Simulation summary

We ran GGA-PBEsol on a single Mo adatom on two layers of pseudomorphic Zn on Cu(100) (remark: the same calculation in r2SCAN+rVV10 missed its lab check on metal adatoms; a lower site may have been missed; the adatom is metastable, as it's lower once it enters or rearranges the surface; the adatom is partly embedded, or the surface buckles under it; probably depends on the cell's size; functionals disagree on its spin; the added element's arrangement is assumed) and found that its adatom adsorption energy, E_ads = E(slab+atom) − E(slab) − E(atom) is -3.568 eV.
We ran GGA-PBEsol on a W adatom on Ta(100) (remark: the same calculation in r2SCAN+rVV10 missed its lab check on metal adatoms) and found that its adatom adsorption energy, E_ads = E(slab+atom) − E(slab) − E(atom) is -8.252 eV.
When a single Sb atom adsorbed on Si(111) with a monolayer of H (one atop each top-layer Si atom) is calculated with rev-vdW-DF2 (remark: not checked against measurements; it has partly or wholly broken a bond of the surface), the adatom adsorption energy, E_ads = E(slab+atom) − E(slab) − E(atom) is -1.598 eV.